First-principles data

crystal  system  method  remark  result
extra C atom at an interstitial site near the amorphous Al<sub>2</sub>O<sub>3</sub>/amorphous InGaZn<sub>4</sub>O<sub>7</sub> interface  2.0 Å into the amorphous Al2O3 from interface 2, bonded to 1 Al + 2 O at charge +2, bonded to 2 Al + 1 O at charge 0  HISS  one site in one model; one charge is only metastable; includes a wider rearrangement of the stack; not converged with the cell's size; the same calculation in HSE06 missed its lab check  +2/+1 trap level above the valence band edge of amorphous InGaZn<sub>4</sub>O<sub>7</sub> 4.81 eV; +2/0 trap level above the valence band edge of amorphous InGaZn<sub>4</sub>O<sub>7</sub> 4.00 eV
O vacancy decorated with NH near the interface of amorphous HfO<sub>2</sub> on amorphous InGaZn<sub>4</sub>O<sub>7</sub>  0.6 Å into the amorphous InGaZn4O7 from interface 1  HSE06  one site in one model; the glass itself may hold the carrier; the passivant doesn't stay bonded at the defect; includes a wider rearrangement of the stack; an unsure charge correction; its depth differs with its charge; this method missed its lab check  +6/0 trap level above the valence band edge of amorphous InGaZn<sub>4</sub>O<sub>7</sub> 1.83 eV